Calculated properties

DFT (r2SCAN) predicts that AuReO4 in P3121 has an enthalpy of formation of -1.2 eV atom⁻¹.
DFT (r2SCAN) gives Sr2AlSbO6 in P-3m1 an enthalpy of formation of -2.7 eV atom⁻¹.
r2SCAN+rVV10 gives Ba2ZnSe3 in Pnma an enthalpy of formation of -1.9 eV atom⁻¹.
hybrid DFT (HSE06) predicts that Sr3SiO in C2221 has an enthalpy of formation of -1.3 eV atom⁻¹.
r2SCAN+rVV10 predicts that cesium sodium chromium chloride (Cs2NaCrCl6) in Fm-3m, No. 225 has an enthalpy of formation of -2.1 eV atom⁻¹.
DFT (r2SCAN) predicts that shandite Ni3Pb2S2 has an enthalpy of formation of -0.4 eV atom⁻¹.
DFT (r2SCAN) gives L12 Ni3Cu an enthalpy of formation of 0.1 eV atom⁻¹.
r2SCAN+rVV10 gives Ca3Sn4Te7 in R-3m an enthalpy of formation of -0.9 eV atom⁻¹.
r2SCAN+rVV10 gives CsGaS2-mC16 an enthalpy of formation of -1.3 eV atom⁻¹.
DFT (r2SCAN) gives calcium indium nitride (Ca3In2N4) in Pnnm, No. 58 an enthalpy of formation of -0.6 eV atom⁻¹.
DFT (r2SCAN) predicts that Li2RuIn in F-43m has an enthalpy of formation of 0.0 eV atom⁻¹.
DFT (PBE) gives ScZr3Cd4 in Im-3m an enthalpy of formation of -0.1 eV atom⁻¹.
r2SCAN+rVV10 gives K3AgBr4 in R3m an enthalpy of formation of -1.5 eV atom⁻¹.
DFT (r2SCAN) gives NaIrSn4 intermetallic in I4/mcm, No. 140 an enthalpy of formation of -0.2 eV atom⁻¹.
r2SCAN+rVV10 predicts that LiAlSiSe4 in I222, No. 23 has an enthalpy of formation of -0.9 eV atom⁻¹.
vdW-DF3-opt2 predicts that Th2CSb in R-3m has an enthalpy of formation of -0.6 eV atom⁻¹.